Simulation summary

When the etch step Cl2(g) → Cl (on a further Si) + Cl (on a further Si), with the surface's Si-Si and Si-Si parted (the first reaction of Cl2 near the Ge-Si back bond of (*Si)GeCl3) on Si(111) with every top Si atom bearing a single H (periodic surface cell, 1.15 nm² in area) is calculated with rev-vdW-DF2//r2SCAN+rVV10 (remark: r2SCAN+rVV10 missed its lab check on barriers; another bond may react more easily), the forward activation barrier starting from the adsorbed reactant is 0.54 eV, the energy of the transition state relative to the isolated reactants is 0.27 eV, the activation energy of the reverse reaction is 1.06 eV and the largest cumulative energy rise between any state and a later one on the reaction pathway is 0.54 eV.
We ran optB88-vdW//r2SCAN+rVV10 on the reaction Hf(MeCp)2Me(OMe) → Hf(MeCp)2(OMe)* + Me* (Hf(MeCp)2Me(OMe) = methoxo(methyl)bis(methylcyclopentadienyl)hafnium) at a full inhibitor layer of trimethoxy(propyl)silane (bound by Si(nPr)(OMe)3 → SiC5H13O2* + CH2O* + ½ H2; 2.0 per nm²), less one molecule per cell, on bare W(110) surface (1.48 nm² of surface per supercell) (remark: not checked against measurements; from a constrained structure, not a true saddle; the reference layer relaxed to a lower form) and found that its apparent barrier (transition state vs. separated reactants) is -1.06 eV, its ETS − EIS, with the adsorbed state as initial state (IS) is 0.56 eV and its TS energy on the inhibited surface relative to that on the uninhibited surface, each at its best site is 1.35 eV.
When an In atom (neighbours O at 2.08, 2.12, 2.22 and 2.55 Å; H at 1.73 Å; nearest metal Zn at 3.09 Å; 1.73 Å from the defect) at an O vacancy holding two H (charge 0; as two H on metals; the missing O was bonded to 1 In, 1 Ga and 1 Zn; nearest metals Zn at 2.1 Å, In at 2.1 Å, Zn at 2.7 Å, Ga at 3.0 Å and Ga at 3.1 Å) in amorphous InGaZnO4 (cooled at 3 K/ps) is calculated with r2SCAN (remark: such values missed their lab check, which had only other elements; a learned potential made the glass), the nuclear quadrupole interaction constant C_Q(¹¹⁵In) is 323 MHz and the EFG tensor asymmetry is 0.62.
When electron-impact ion-pair formation from gas-phase WCl5(OH2) giving WCl4(OH2)⁺ and Cl⁻ is calculated with r2SCAN-D4//ωB97X-D3(BJ) (remark: not checked against measurements), the thermochemical threshold Eth(0 K) is 6.83 eV.
We ran rev-vdW-DF2 on the elementary step MoF6* + SiH3* → MoF5* + SiH3F* on Si-terminated tetragonal MoSi2(112) (remark: the saddle is only one stage's, and another may be higher; DFT didn't follow the whole path) and found that its dTS(Mo-F), breaking bond is 2.19 Å, its F-Si bond length in the transition state (forming bond) is 1.79 Å, its absolute value of the transition-state imaginary frequency, frozen slab is 257 1/cm, its net Bader charge on the adsorbate in the activated complex is -0.88 e and its zero-point vibrational energy correction to the forward reaction barrier is 0.00 eV.
When a C atom (in a molecule with no bond to the surface; bonded to 3 C and Ru; one of 3 alike) of intact adsorbed (2,4-dimethylpentadienyl)(ethylcyclopentadienyl)ruthenium on (101) surface of α-cristobalite SiO2 with a single-silanol density of 4.9 nm⁻² (surface concentration Γ = 0.61 nm⁻²) is calculated with r2SCAN ΔSCF on r2SCAN+rVV10 geometries (remark: its lab check passed, but had no case like this), the BE(C 1s) relative to E_vac of the surface prior to adsorption (single-line experimental calibration) is 290.42 eV.
When an isolated pair of neutral Sn and Pb atoms (lowest electronic state found, spin-unrestricted) is calculated with scalar-relativistic MP2 (remark: unlike r2SCAN's), the net number of unpaired electrons at 2.2 Å is 0.00.
We ran PBEsol on HSE06 geometries on a substitutional Ti impurity at the Ga site (TiGa) in wurtzite gallium(III) nitride in P63mc (charge 0, spin 1/2, about Cs symmetry, nucleus: Ga with 4 N at 1.94 to 1.95 Å, 3.2 Å from the atom with the most spin, mean of 2 alike) and found that its integrated spin magnetization in the atom's Voronoi volume is 0.006 electrons.